DFT results

- Sn$_{3}$Si$_{5}$ (Pmm2, no. 25), neutral interstitial F atom ($\mathrm{F_{i}}$), 32-atom cell: DFT-LDA calculated ε(lowest unoccupied) − ε(highest occupied) 0.000 eV
- Sc$_{2}$PAs (R-3m, no. 166), (11-20)-oriented surface, 7.5 Å film: HISS ionization potential 4.43 eV
- Pt3Ge2Si2 (C2/m): HLE17 calculated bandgap energy 0.00 eV
- MgCdZnSe3 (P63mc), (10-10) surface, 3.6 Å film: HISS ionization potential 6.52 eV